Q: What does scalar-relativistic r²SCAN give for an isolated pair of neutral Ne and Ru atoms (lowest electronic state found, classical scattering by the repulsive part of the potential, Ru striking Ne at rest, by laboratory energy) (remark: not checked against measurements)?
A: The nuclear stopping cross section (at 601 eV) is 520 eV Å², the nuclear stopping cross section (at 1803 eV) is 901 eV Å², the nuclear stopping cross section (at 6008 eV) is 1530 eV Å² and the nuclear stopping cross section (at 18025 eV) is 2150 eV Å².

Task: estimate the r²SCAN + Boltzmann transport with a constant mean free path result for SrCd2Ge2 (space group I4/mmm, tetragonal) (structure optimized with r2SCAN) (remark: this method missed its lab check; the mean Hall coefficient's sign depends on the scattering that is assumed; the bands' parts of the mean Hall coefficient nearly cancel, so unequal scattering could change even its sign).
Answer: ordinary weak-field Hall coefficient at 295 K (negative if electron-like) (field along a) -0.985 ×10⁻¹⁰ m³/C, ordinary weak-field Hall coefficient at 295 K (negative if electron-like) (field along c) -0.305 ×10⁻¹⁰ m³/C and ordinary weak-field Hall coefficient at 295 K (negative if electron-like) (averaged over directions) -0.758 ×10⁻¹⁰ m³/C

Q: What does PBEsol on r²SCAN geometries give for Al on C's site in Mo2C (space group Pbcn) (rich limits set by the pure elements or spontaneous vacancies, ignoring other compounds) (remark: not checked against measurements)?
A: The solution energy (Mo-rich, Al from bulk Al) is 4.54 eV and the solution energy (C-rich, Al from bulk Al) is 5.15 eV.

Q: What does r²SCAN+rVV10 give for the ligand transfer F* + Hhfac → hfac* + HF, which hands hfac to a top Al atom (originally bonded to 5 F) on glassy AlF3 (simulation cell with a 1.39 nm² cross-section parallel to the surface) (remark: this method missed its lab check on barriers; a higher saddle may lie on the way; a lower path may exist; one site of one small amorphous model; the barrier may be largely the molecule's release from another site)?
A: The activation barrier (from the adsorbed state) is 1.68 eV, the transition-state energy (relative to the separated reactants) is -0.13 eV and the reverse barrier (from the adsorbed products) is 0.07 eV.

Task: estimate the ωB97M-V//PBE0-D3(BJ) result for the gas-phase reaction Ru(CO)4 → Ru(CO)3 + CO (remark: not checked against measurements).
Answer: reaction enthalpy at 298 K 157.5 kJ/mol

Q: What does r²SCAN give for Li_Rh at the (111) CTB in rhodium (space group Fm-3m, cubic)?
A: The Bader charge of Li (on the site nearest the fault plane) is 0.85 e, the distance from Li to its nearest atom (on the site nearest the fault plane) is 2.675 Å, the Bader charge of Li (far from the fault) is 0.85 e, the distance from Li to its nearest atom (far from the fault) is 2.669 Å and the relaxation volume (far from the fault) is -1.9 Å³.

Q: What does PBE0-D3(BJ)//ωB97X-D3(BJ) give for the gas-phase dissociation ZnMe(nPr) → ZnMe + nPr (remark: not checked against measurements)?
A: The bond dissociation energy at 0 K is 2.77 eV.

Q: What does optB88-vdW//rev-vdW-DF2 give for the reaction Ir(C2H4)2(Cp)* → Ir(C2H4)2* + (Cp)* on Ir(111) (remark: the same calculation in rev-vdW-DF2 missed its lab check; the path may rise further; only an estimate, as no saddle converged)?
A: The activation barrier from the adsorbed reactant is 0.62 eV and the energy of the transition state relative to the gas-phase reactant is -0.50 eV.